Calculated properties

ωB97M-V//ωB97X-D3(BJ) run on gas-phase dissociative ionization e⁻ + Sn(CH2SiMe3)Cl3 → SnCl3 + CH2SiMe3⁺ (rearranged) + 2 e⁻ (remark: not checked against measurements) finished: thermodynamic threshold energy at 0 K = 9.37 eV
PBE0-D3(BJ)//ωB97X-D3(BJ) run on O2CH⁻ formation from Ga(O2CH)2 by gas-phase DEA with loss of neutral Ga(O2CH) (remark: not checked against measurements) finished: thermodynamic threshold energy at 0 K = -1.07 eV
PBE0-D3(BJ)//ωB97X-D3(BJ) run on gas-phase dissociative electron attachment e⁻ + Rh(allyl) → Rh⁻ + allyl (remark: not checked against measurements; an atom's spin-orbit lowering may be too small) finished: thermodynamic threshold energy at 0 K = 1.97 eV
B2GP-PLYP-D3(BJ)//ωB97X-D3(BJ) run on WI2⁻ + O dissociation channel of electron attachment to an isolated WOI2 molecule (remark: not checked against measurements) finished: thermodynamic threshold energy at 0 K = 5.67 eV